Computed values

With r2SCAN meta-GGA, we obtain for monoclinic erbium cobalt silicide (Er₃CoSi₃) (No. 12) a volume per atom of 19.0 A^3/atom.